{"compound": "gaseous SiF(OMe)2", "system": "name: fluorodimethoxosilicon", "method": "r2SCAN-D4//ωB97X-D3(BJ)", "remark": "not checked against measurements", "vertical ionization energy [eV]": 8.39, "adiabatic ionization energy [eV]": 7.02, "vertical electron affinity [eV]": 0.62, "adiabatic electron affinity [eV]": 1.49, "anion vertical detachment energy [eV]": 2.33}
{"compound": "gaseous Ag(Me-amd)", "system": "name: (N,N'-dimethylacetamidinato)silver", "method": "r2SCAN-D4//ωB97X-D3(BJ)", "remark": "not checked against measurements", "vertical ionization energy [eV]": 6.70, "adiabatic ionization energy [eV]": 6.54, "vertical electron affinity [eV]": 0.71, "adiabatic electron affinity (the anion is rearranged) [eV]": 1.09, "anion vertical detachment energy (the anion is rearranged) [eV]": 1.72}
{"compound": "gaseous Nb(NtBu)Cl2", "system": "name: (tert-butylimido)dichloroniobium", "method": "ωB97M-V//ωB97X-D3(BJ)", "remark": "not checked against measurements", "vertical ionization energy [eV]": 8.05, "adiabatic ionization energy [eV]": 7.66}
{"compound": "gaseous SnClBr", "system": "name: bromochlorotin", "method": "CCSD(T)//ωB97X-D3(BJ)", "remark": "not checked against measurements", "vertical ionization energy [eV]": 9.96, "adiabatic ionization energy [eV]": 9.75, "vertical electron affinity [eV]": 1.43, "adiabatic electron affinity [eV]": 1.66, "anion vertical detachment energy [eV]": 1.79}
{"compound": "gaseous AsMe3", "system": "name: trimethylarsine", "method": "ωB97M-V//ωB97X-D3(BJ)", "vertical ionization energy [eV]": 8.60, "adiabatic ionization energy [eV]": 7.96}
{"compound": "gaseous BeI", "system": "name: beryllium monoiodide", "method": "CCSD(T)//ωB97X-D3(BJ)", "remark": "not checked against measurements", "vertical ionization energy [eV]": 8.31, "adiabatic ionization energy [eV]": 8.25, "vertical electron affinity [eV]": 1.24, "adiabatic electron affinity [eV]": 1.47, "anion vertical detachment energy [eV]": 1.76}
{"compound": "gaseous WCl4", "system": "name: tungsten tetrachloride", "method": "B2GP-PLYP-D3(BJ)//ωB97X-D3(BJ)", "remark": "not checked against measurements", "vertical ionization energy [eV]": 8.20, "adiabatic ionization energy [eV]": 7.98, "vertical electron affinity [eV]": 1.47, "adiabatic electron affinity [eV]": 2.10, "anion vertical detachment energy [eV]": 2.74}
{"compound": "gaseous RuF6", "system": "name: ruthenium hexafluoride", "method": "B2GP-PLYP-D3(BJ)//ωB97X-D3(BJ)", "remark": "not checked against measurements; the double hybrid and the other functionals disagree; spin-contaminated; an electronic state is unsure", "vertical ionization energy [eV]": 14.31}